First-principles data

Pt3Rh [I4/mmm], (112) surface | DFT-r2SCAN | E_vac − E_F 5.5 eV